the aqueous cleavage of the Si-Ge bond of SiF3-GeH3 (a cluster model of SiGe) by HF, 3 further explicit waters, etchant at 1 mol/L, associative path | r2SCAN-D4/SMD//B3LYP-D4 (remark: this method missed its lab check; the change with temperature is unreliable; a lower path may exist; ωB97M-V's barriers for Ge and SiGe are far above those from measured etch rates) | common logarithm of the transition-state theory (TST) rate per bond per second in 1 molar etchant at 80 °C 0.1
indium gallium zinc oxide (space group P2/m), silicon–zinc defect pair (Si<sub>Ga</sub>–Zn<sub>Ga</sub>), ordered-cation model, ground-state structure for each q | HSEsol (remark: the supercell may bias an open shell's anisotropy; not checked against measurements) | strain derivative of the defect formation energy, dE_f/dε, for biaxial tension in the (001) plane, q = +1, E<sub>F</sub> at the VBM 114 meV/% | strain sensitivity of the charged-state formation energy at the VBM, q = +1, uniaxial tensile stress along [100], signed per unit tensile strain 40 meV/%
the reaction Ti(CH3)Cl3* + H* → Ti(CH3)Cl2* + HCl* on Si-terminated C54-TiSi2(111) | optB88-vdW//rev-vdW-DF2 (remark: this method puts whole depositions too far uphill; a pose that displaces a surface atom is lower) | ΔE<sub>r</sub> (each adsorbed species calculated separately) 1.40 eV
aluminium (space group Fm-3m), self-supporting film (orientation (111), thickness 1.15 nm), 5 layers of atoms, upper face decorated with ordered oxygen adatoms (7.3 nm⁻²), J ∥ [1-21], T = 300 K | RPBE on rescaled r2SCAN geometries (remark: not checked against measurements) | ballistic conductance per unit width at E − E<sub>F</sub> = -0.2 eV 13.7 G₀/nm | ballistic conductance per unit width at E − E<sub>F</sub> = -0.1 eV 13.5 G₀/nm | ballistic conductance per unit width at E − E<sub>F</sub> = +0.1 eV 14.0 G₀/nm | ballistic conductance per unit width at E − E<sub>F</sub> = +0.2 eV 14.2 G₀/nm
Ru ad-cluster of 2 atoms on Pt(111), adsorbed without reacting with the surface | r2SCAN+rVV10 (remark: this method missed its lab check; its magnetic state differs between methods) | energy of the heaped or upright form less the flat-lying form 2.48 eV
gaseous cyclo[C(CH3)(SiI3)CHCHCHCH] | PBE0-D3(BJ) | d<sub>min</sub>(C-H) 1.080 Å | r<sub>max</sub>(C–H) 1.09 Å | nearest-neighbor C-C distance 1.350 Å | largest C-C bond distance 1.52 Å | d_Si-C 1.92 Å | d<sub>min</sub>(Si-I) 2.430 Å
the reaction SiH2Cl2* → SiH2Cl* + Cl* on Si-terminated CoSi2(111) | optB88-vdW//rev-vdW-DF2 (remark: not checked against measurements) | ΔE<sub>r</sub> (each adsorbed species calculated separately) -0.59 eV
loss of one H atom from adsorbed CHOH to the surface, forming HCO* and H*, on Si-terminated WSi<sub>2</sub>(112) in the tetragonal phase | harmonic transition-state theory on optB88-vdW//rev-vdW-DF2 (remark: the same calculation in rev-vdW-DF2 missed its lab check on barriers; the surface itself rearranges) | log10(k<sub>f</sub>/s⁻¹) at 200 °C 6.3 | log10(k<sub>f</sub>/s⁻¹) at 300 °C 7.6 | log10(k<sub>f</sub>/s⁻¹) at 400 °C 8.5
Ga-substitutional Ge in freestanding ML GaSe | r2SCAN+rVV10 (remark: a lower bound, as the guest's own compounds aren't counted; not checked against measurements) | neutral dopant formation energy in Ga-rich conditions with diamond-structure Ge as the dopant reference 1.99 eV | neutral dopant formation energy in Se-rich conditions with diamond-structure Ge as the dopant reference 0.73 eV
hydrogenated amorphous silicon, with 10% H (modelled as H12Si108), reaction Si-Si + NH3 → Si-NH2 + H-Si of one molecule with one Si-Si bond, at one 2.45 Å bond picked for a low product, with the attacked Si bonded to 1 H and 3 Si, and the leaving Si to 4 Si at angles of 109°, 119° and 122° to the bond | r2SCAN+rVV10 (remark: a learned potential made the glass; some cells of the glass have a lower form; the highest of 2 saddles; the energy may include a settling of the glass) | zero-point energy correction to the transition-state energy relative to the free gas and the empty glass -0.05 eV
electron-impact ion-pair formation from gas-phase (CH<sub>2</sub>SiH<sub>3</sub>)<sub>2</sub> giving SiH<sub>3</sub>CHCH<sub>2</sub>SiH<sub>3</sub>⁺ and H⁻, parent molecule: 1,4-disilabutane | ωB97M-V//ωB97X-D3(BJ) (remark: not checked against measurements) | thermochemical onset at 0 K 10.16 eV
addition MoO<sub>2</sub>Cl<sub>2</sub>(g) + SiH<sub>4</sub>(g) → Mo(SiH<sub>3</sub>O)(OH)Cl<sub>2</sub>(g) | ωB97M-V//ωB97X-D3(BJ) (remark: not checked against measurements) | ΔH<sub>rxn</sub> at 298 K -93.7 kJ/mol | ΔG<sub>rxn</sub> (100 °C, 1 bar) -53.4 kJ/mol | ΔG<sub>rxn</sub> (200 °C, 1 bar) -41.8 kJ/mol | ΔG<sub>rxn</sub> (300 °C, 1 bar) -30.2 kJ/mol | ΔG<sub>rxn</sub> (400 °C, 1 bar) -18.8 kJ/mol
zinc telluride, fluorine interstitial defect (F<sub>i</sub>) | r2SCAN+rVV10 with HSE06 band edges (remark: a lower state may be missing; spin-orbit coupling matters here, and is left out) | (−/+) level relative to the valence band maximum 0.27 eV | (−/+) level's depth below the conduction band minimum 2.06 eV
homogeneous gas-phase protolytic reaction between SnCl<sub>4</sub> and CH<sub>3</sub>OH producing Sn(CH<sub>3</sub>O)Cl<sub>3</sub> and HCl | ωB97X-D3(BJ) | 298 K reaction entropy at 1 bar 2.0 J/(mol K) | ΔZPE of reaction -10.4 kJ/mol
reactant complex of the gas-phase ligand exchange MoH2Cp2 + Al(C2H5)3 → MoH(C2H5)Cp2 + AlH(C2H5)2, S = 0 | r2SCAN-D4//ωB97X-D3(BJ) (remark: not checked against measurements) | relative enthalpy at 298 K (vs. separated reactants) -75.6 kJ/mol
elemental ruthenium (space group P6<sub>3</sub>/mmc), self-supporting film (orientation (0001), thickness 1.71 nm), slab of 8 atomic layers, ordered F adlayer (7.9 atoms/nm²) on the top surface | RPBE on rescaled r2SCAN geometries (remark: this method missed its lab check on elements' work functions) | work function Φ averaged over both faces 5.50 eV